DFT results

[HSE06+SOC] In3AsP2 (Cc, no. 9), p-type conduction: Seebeck coefficient at 600 K (doping 1e+18 per cm³) = 586 μV/K, Seebeck coefficient at 600 K (doping 1e+19 per cm³) = 389 μV/K, Seebeck coefficient at 600 K (doping 1e+20 per cm³) = 209 μV/K, Seebeck coefficient at 600 K (doping 1e+21 per cm³) = 82 μV/K
[r²SCAN+SOC] icosahedral boron arsenide (B6As), p-type conduction: Seebeck coefficient at 300 K (doping 1e+18 per cm³) = 598 μV/K, Seebeck coefficient at 300 K (doping 1e+19 per cm³) = 406 μV/K, Seebeck coefficient at 300 K (doping 1e+20 per cm³) = 243 μV/K, Seebeck coefficient at 300 K (doping 1e+21 per cm³) = 102 μV/K
[r²SCAN] AlB2-type vanadium diboride: formation energy = -0.8 eV/atom [measured: formation enthalpy -48.7 kcal/mol (298 K)]
[r²SCAN+U] Sr6Ni5O15 (R32, no. 155): magnetisation = 0.072 T
[HSE06+SOC] Nb2NiSe2S4 (C2/m, no. 12): undoped Seebeck coefficient with scattering by density of states (300 K) = 3 μV/K, undoped Seebeck coefficient with scattering by density of states (600 K) = 40 μV/K, undoped Seebeck coefficient with scattering by density of states (900 K) = 51 μV/K
[r²SCAN] LiLa2ReO6 (P2_1/c, no. 14) (remark: without LO-TO splitting): highest zone-center phonon = 726 cm-1
[r²SCAN] Bi2MoO6 (Pca2_1, no. 29) (remark: signs depend on the cell's orientation): piezoelectric strain coefficient (d15) = 77.5 pC/N, piezoelectric strain coefficient (d24) = -1.6 pC/N, piezoelectric strain coefficient (d31) = 18.6 pC/N, piezoelectric strain coefficient (d32) = -3.5 pC/N, piezoelectric strain coefficient (d33) = 31.7 pC/N
[r²SCAN] TiTa3C4 (Pm-3m): strongest Raman line efficiency = 0 ×10⁻⁹ per cm per sr, total Raman efficiency = 0 ×10⁻⁹ per cm per sr
[r²SCAN] Ca3LaP3 (P2_13, no. 198): rms displacement along one axis at 298 K (Ca) = 0.100 Å, rms displacement along one axis at 298 K (La) = 0.089 Å, rms displacement along one axis at 298 K (P) = 0.095 Å
[r²SCAN+SOC] InGeTaO6 (P-31c), electrons: Seebeck coefficient at 900 K (doping 1e+18 per cm³) = -595 μV/K, Seebeck coefficient at 900 K (doping 1e+19 per cm³) = -400 μV/K, Seebeck coefficient at 900 K (doping 1e+20 per cm³) = -230 μV/K, Seebeck coefficient at 900 K (doping 1e+21 per cm³) = -125 μV/K
[r²SCAN] orthorhombic diruthenium trisilicide: isochoric specific heat at 298 K = 0.370 J/(g K)
[r²SCAN+rVV10] Sr6SeS5 (C2/m, no. 12), at 600 K: cubic forces at classical thermal displacements percent of harmonic = 25, four phonon percent of heat carrying phonons scattering = 12